First-principles data

Within r2SCAN+rVV10, one CO2 molecule in vitreous Si4O5N2 (transition state, bottleneck of one cell, ring atoms: 6 Si, 1 N and 5 O, center to nearest atom of unperturbed glass: 1.97 Å, shortest contact: 2.43 Å for C–O) (remark: a learned potential made the glass; for the intact gas, which may also react with the glass) is found to have a 7th highest harmonic eigenfrequency of the guest with the glass immobilised of 220 1/cm and a 8th highest harmonic eigenfrequency of the guest with the glass immobilised of 160 1/cm.
One CH4 molecule in a-SiBCN (8 at.% H, Si28B24N54C8H10 supercell) (at one cell's bottleneck, in a ring of 4 Si, 3 B and 7 N atoms, centred 1.54 Å from the nearest atom of the undisturbed glass, closest contact H to B 1.56 Å, at the transition state) was studied in r2SCAN+rVV10 (remark: the glass is a bond-switching model; for the intact gas, which may also react with the glass), where its maximum guest harmonic frequency in the frozen-host approximation equals 3350 1/cm, its 2nd highest harmonic normal-mode frequency of the gas species with the glass network fixed equals 3290 1/cm, its rigid-host harmonic frequency ω of guest mode 3 (in descending order of frequency) equals 3180 1/cm, its 4th highest harmonic eigenfrequency of the guest with the glass immobilised equals 2850 1/cm, its 5th highest harmonic eigenfrequency of the guest with the glass immobilised equals 1630 1/cm and its 6th highest harmonic eigenfrequency of the guest with the glass immobilised equals 1550 1/cm.
One He atom in porous organosilicate glass (SiCOH) with two methyl groups to three Si (modelled as Si27C18O45H54) (at one cell's lowest site, centred 2.74 Å from the nearest atom of the undisturbed glass, closest contact He to H 2.78 Å, at rest) was studied in r2SCAN+rVV10 (remark: the glass is a bond-switching model), where its maximum guest harmonic frequency in the frozen-host approximation equals 90 1/cm.
One N2 molecule in SiO2 (amorphous, low density) (at rest in the deepest energy well of a single cell, centered 3.26 Å from the closest atom of the undisturbed matrix, with a closest contact of 3.26 Å between N and O) was studied in r2SCAN+rVV10 (remark: the glass is a bond-switching model), where its maximum guest harmonic frequency in the frozen-host approximation equals 2500 1/cm, its 2nd highest harmonic normal-mode frequency of the gas species with the glass network fixed equals 90 1/cm, its rigid-host harmonic frequency ω of guest mode 3 (in descending order of frequency) equals 70 1/cm, its 4th highest harmonic eigenfrequency of the guest with the glass immobilised equals 60 1/cm, its 5th highest harmonic eigenfrequency of the guest with the glass immobilised equals 50 1/cm and its 6th highest harmonic eigenfrequency of the guest with the glass immobilised equals 40 1/cm.
Within r2SCAN+rVV10, one Kr atom in amorphous SiOCN with 11% H (modelled as Si40O40N18C10H14) (at one cell's lowest site, centred 2.87 Å from the nearest atom of the undisturbed glass, closest contact Kr to H 2.88 Å, at rest) (remark: the glass is a bond-switching model) is found to have a maximum guest harmonic frequency in the frozen-host approximation of 50 1/cm, a 2nd highest harmonic normal-mode frequency of the gas species with the glass network fixed of 40 1/cm and a rigid-host harmonic frequency ω of guest mode 3 (in descending order of frequency) of 30 1/cm.
Within r2SCAN+rVV10, one H2O molecule in hydrogenated amorphous carbon with 36 atomic percent hydrogen (simulated as C96H54) (static geometry at the minimum-energy site of one simulation cell, centre 2.35 Å from the closest atom of the guest-free glass, closest contact H···H = 1.95 Å) (remark: the glass is a bond-switching model; for the intact gas, which may also react with the glass) is found to have a 7th highest harmonic eigenfrequency of the guest with the glass immobilised of 150 1/cm.
One He atom in BPSG dielectric containing three boron and two phosphorus atoms per 14 silicon atoms (represented by Si28B6P4O75) (at rest in the deepest energy well of a single cell, centered 3.08 Å from the closest atom of the undisturbed matrix, with a closest contact of 3.08 Å between He and O) was studied in r2SCAN+rVV10 (remark: the glass is a bond-switching model), where its maximum guest harmonic frequency in the frozen-host approximation equals 100 1/cm and its 2nd highest harmonic normal-mode frequency of the gas species with the glass network fixed equals 90 1/cm.
Within r2SCAN+rVV10, one N2 molecule in silicon oxycarbide (amorphous, 9 at% C, 0 at% H, model formula Si42C10O64) (transition state, bottleneck of one cell, ring atoms: 6 Si, 1 C and 5 O, center to nearest atom of unperturbed glass: 1.73 Å, shortest contact: 2.29 Å for N–O) (remark: the glass is a bond-switching model; for the intact gas, which may also react with the glass) is found to have a maximum guest harmonic frequency in the frozen-host approximation of 2470 1/cm, a 2nd highest harmonic normal-mode frequency of the gas species with the glass network fixed of 380 1/cm, a rigid-host harmonic frequency ω of guest mode 3 (in descending order of frequency) of 340 1/cm, a 4th highest harmonic eigenfrequency of the guest with the glass immobilised of 320 1/cm and a 5th highest harmonic eigenfrequency of the guest with the glass immobilised of 140 1/cm.
Within r2SCAN+rVV10, one NO molecule in FSG (SiOF) with 7 at.% F (modeled as Si36F8O68) (at one cell's bottleneck, in a ring of 7 Si and 7 O atoms, centred 2.09 Å from the nearest atom of the undisturbed glass, closest contact O to O 2.61 Å, at the transition state) (remark: the glass is a bond-switching model; the search can miss sites where the gas takes an electron or reacts) is found to have a maximum guest harmonic frequency in the frozen-host approximation of 1980 1/cm, a 2nd highest harmonic normal-mode frequency of the gas species with the glass network fixed of 260 1/cm, a rigid-host harmonic frequency ω of guest mode 3 (in descending order of frequency) of 200 1/cm, a 4th highest harmonic eigenfrequency of the guest with the glass immobilised of 180 1/cm and a 5th highest harmonic eigenfrequency of the guest with the glass immobilised of 160 1/cm.
Within r2SCAN+rVV10, one Ne atom in hydrogenated amorphous silicon, with 10% H (modelled as H12Si108) (at one cell's bottleneck, in a ring of 8 Si atoms, centred 2.29 Å from the nearest atom of the undisturbed glass, closest contact Ne to Si 2.47 Å, at the transition state) (remark: a learned potential made the glass) is found to have a maximum guest harmonic frequency in the frozen-host approximation of 360 1/cm and a 2nd highest harmonic normal-mode frequency of the gas species with the glass network fixed of 300 1/cm.
Within r2SCAN+rVV10, one NH3 molecule in hydrogenated amorphous silicon carbon nitride (SiCN:H) with 21 at.% H (model composition Si46N32C26H28) (at rest in the deepest energy well of a single cell, centered 0.4 Å from the closest atom of the undisturbed matrix, with a closest contact of 1.86 Å between N and Si) (remark: the glass is a bond-switching model; bonds of the glass change; for the intact gas, which may also react with the glass; counted from a lower form of the glass) is found to have a maximum guest harmonic frequency in the frozen-host approximation of 3460 1/cm, a 2nd highest harmonic normal-mode frequency of the gas species with the glass network fixed of 3270 1/cm, a rigid-host harmonic frequency ω of guest mode 3 (in descending order of frequency) of 3130 1/cm, a 4th highest harmonic eigenfrequency of the guest with the glass immobilised of 1590 1/cm, a 5th highest harmonic eigenfrequency of the guest with the glass immobilised of 1560 1/cm and a 6th highest harmonic eigenfrequency of the guest with the glass immobilised of 1250 1/cm.
One HF molecule in a-BN (sp²) (transition state at a single cell's bottleneck: centre to nearest atom of the empty glass 2.15 Å, ring composition 9 B and 9 N, shortest guest–glass separation H···N 1.45 Å) was studied in r2SCAN+rVV10 (remark: the glass is a bond-switching model; for the intact gas, which may also react with the glass), where its maximum guest harmonic frequency in the frozen-host approximation equals 2930 1/cm, its 2nd highest harmonic normal-mode frequency of the gas species with the glass network fixed equals 890 1/cm, its rigid-host harmonic frequency ω of guest mode 3 (in descending order of frequency) equals 870 1/cm, its 4th highest harmonic eigenfrequency of the guest with the glass immobilised equals 390 1/cm and its 5th highest harmonic eigenfrequency of the guest with the glass immobilised equals 130 1/cm.
One CO2 molecule in Si32C16O48H32 model of organosilicate glass (SiCOH) in which one bridge in four is CH2 (at one cell's bottleneck, in a ring of 9 Si, 1 C and 8 O atoms, centred 2.24 Å from the nearest atom of the undisturbed glass, closest contact O to H 2.08 Å, at the transition state) was studied in r2SCAN+rVV10 (remark: the glass is a bond-switching model; a lower path may be missing), where its maximum guest harmonic frequency in the frozen-host approximation equals 2440 1/cm, its 2nd highest harmonic normal-mode frequency of the gas species with the glass network fixed equals 1370 1/cm, its rigid-host harmonic frequency ω of guest mode 3 (in descending order of frequency) equals 630 1/cm, its 4th highest harmonic eigenfrequency of the guest with the glass immobilised equals 600 1/cm, its 5th highest harmonic eigenfrequency of the guest with the glass immobilised equals 300 1/cm and its 6th highest harmonic eigenfrequency of the guest with the glass immobilised equals 190 1/cm.
One H2O molecule in amorphous carbon-doped silicon oxide (SiCOH) with a methyl/Si molar ratio of one third (represented by Si30C10O55H30) (at rest in the deepest energy well of a single cell, centered 2.68 Å from the closest atom of the undisturbed matrix, with a closest contact of 2.14 Å between H and O) was studied in r2SCAN+rVV10 (remark: the glass is a bond-switching model), where its maximum guest harmonic frequency in the frozen-host approximation equals 3820 1/cm, its 2nd highest harmonic normal-mode frequency of the gas species with the glass network fixed equals 3720 1/cm, its rigid-host harmonic frequency ω of guest mode 3 (in descending order of frequency) equals 1620 1/cm, its 4th highest harmonic eigenfrequency of the guest with the glass immobilised equals 440 1/cm, its 5th highest harmonic eigenfrequency of the guest with the glass immobilised equals 310 1/cm and its 6th highest harmonic eigenfrequency of the guest with the glass immobilised equals 270 1/cm.
Within r2SCAN+rVV10, one CH4 molecule in hydrogenated amorphous silicon carbon nitride (SiCN:H) with 39 at.% H (model composition Si36N22C28H54) (static geometry at the minimum-energy site of one simulation cell, centre 2.81 Å from the closest atom of the guest-free glass, closest contact H···H = 2.33 Å) (remark: the glass is a bond-switching model) is found to have a 7th highest harmonic eigenfrequency of the guest with the glass immobilised of 1310 1/cm, a 8th highest harmonic eigenfrequency of the guest with the glass immobilised of 1310 1/cm, a 9th highest harmonic eigenfrequency of the guest with the glass immobilised of 1300 1/cm, a 10th highest harmonic eigenfrequency of the guest with the glass immobilised of 160 1/cm, a 11th highest harmonic eigenfrequency of the guest with the glass immobilised of 130 1/cm and a 12th highest harmonic eigenfrequency of the guest with the glass immobilised of 110 1/cm.
Within r2SCAN+rVV10, one CH4 molecule in OSG network (SiCOH) of composition Si22C22O33H66 with as many CH3 groups as silicon atoms (TS structure, migration bottleneck in one model cell, d(center–nearest atom) = 1.88 Å in the pristine glass, shortest contact r(H···H) = 2.06 Å) (remark: the glass is a bond-switching model; what the saddle joins is unconfirmed; the top is approximate, as no saddle converged) is found to have a 7th highest harmonic eigenfrequency of the guest with the glass immobilised of 1330 1/cm, a 8th highest harmonic eigenfrequency of the guest with the glass immobilised of 1320 1/cm, a 9th highest harmonic eigenfrequency of the guest with the glass immobilised of 1310 1/cm, a 10th highest harmonic eigenfrequency of the guest with the glass immobilised of 300 1/cm, a 11th highest harmonic eigenfrequency of the guest with the glass immobilised of 240 1/cm and a 12th highest harmonic eigenfrequency of the guest with the glass immobilised of 220 1/cm.
One H2O molecule in amorphous HfSiO4 (at one cell's bottleneck, in a ring of 7 Si and 7 O atoms, centred 2.25 Å from the nearest atom of the undisturbed glass, closest contact H to O 2.01 Å, at the transition state) was studied in r2SCAN+rVV10 (remark: a learned potential made the glass; for the intact gas, which may also react with the glass; one of the path's saddles is unconfirmed, so the barrier may be too low; a lower path may be missing), where its maximum guest harmonic frequency in the frozen-host approximation equals 3790 1/cm, its 2nd highest harmonic normal-mode frequency of the gas species with the glass network fixed equals 3680 1/cm, its rigid-host harmonic frequency ω of guest mode 3 (in descending order of frequency) equals 1590 1/cm, its 4th highest harmonic eigenfrequency of the guest with the glass immobilised equals 650 1/cm, its 5th highest harmonic eigenfrequency of the guest with the glass immobilised equals 500 1/cm and its 6th highest harmonic eigenfrequency of the guest with the glass immobilised equals 330 1/cm.
Within r2SCAN+rVV10, one H2 molecule in vitreous AlN (transition state at a single cell's bottleneck: centre to nearest atom of the empty glass 1.72 Å, ring composition 4 Al and 4 N, shortest guest–glass separation H···N 1.65 Å) (remark: a learned potential made the glass; for the intact gas, which may also react with the glass) is found to have a maximum guest harmonic frequency in the frozen-host approximation of 3920 1/cm, a 2nd highest harmonic normal-mode frequency of the gas species with the glass network fixed of 1250 1/cm, a rigid-host harmonic frequency ω of guest mode 3 (in descending order of frequency) of 1040 1/cm, a 4th highest harmonic eigenfrequency of the guest with the glass immobilised of 750 1/cm and a 5th highest harmonic eigenfrequency of the guest with the glass immobilised of 610 1/cm.
One H2 molecule in vitreous HfO2 (transition state at a single cell's bottleneck: centre to nearest atom of the empty glass 1.61 Å, ring composition 4 Hf and 4 O, shortest guest–glass separation H···O 1.82 Å) was studied in r2SCAN+rVV10 (remark: a learned potential made the glass; for the intact gas, which may also react with the glass), where its maximum guest harmonic frequency in the frozen-host approximation equals 4120 1/cm, its 2nd highest harmonic normal-mode frequency of the gas species with the glass network fixed equals 1270 1/cm, its rigid-host harmonic frequency ω of guest mode 3 (in descending order of frequency) equals 1110 1/cm, its 4th highest harmonic eigenfrequency of the guest with the glass immobilised equals 740 1/cm and its 5th highest harmonic eigenfrequency of the guest with the glass immobilised equals 710 1/cm.
Within r2SCAN+rVV10, one CO molecule in amorphous SiO2 with one OH group per six Si atoms (Si36O75H6 model) (transition state at the bottleneck of one cell, ring of 12 Si and 12 O atoms, centered 0.5 Å from the nearest atom of the unperturbed glass, shortest contact C–H 2.50 Å) (remark: the glass is a bond-switching model; the top is approximate, as no saddle converged) is found to have a maximum guest harmonic frequency in the frozen-host approximation of 2190 1/cm, a 2nd highest harmonic normal-mode frequency of the gas species with the glass network fixed of 260 1/cm, a rigid-host harmonic frequency ω of guest mode 3 (in descending order of frequency) of 200 1/cm, a 4th highest harmonic eigenfrequency of the guest with the glass immobilised of 130 1/cm and a 5th highest harmonic eigenfrequency of the guest with the glass immobilised of 60 1/cm.
One H2O molecule in phosphosilicate glass (PSG) with P:Si = 1:8 (Si32P4O74 model) (at rest in the deepest energy well of a single cell, centered 2.42 Å from the closest atom of the undisturbed matrix, with a closest contact of 1.67 Å between H and O) was studied in r2SCAN+rVV10 (remark: the glass is a bond-switching model), where its maximum guest harmonic frequency in the frozen-host approximation equals 3820 1/cm, its 2nd highest harmonic normal-mode frequency of the gas species with the glass network fixed equals 3450 1/cm, its rigid-host harmonic frequency ω of guest mode 3 (in descending order of frequency) equals 1610 1/cm, its 4th highest harmonic eigenfrequency of the guest with the glass immobilised equals 700 1/cm, its 5th highest harmonic eigenfrequency of the guest with the glass immobilised equals 460 1/cm and its 6th highest harmonic eigenfrequency of the guest with the glass immobilised equals 400 1/cm.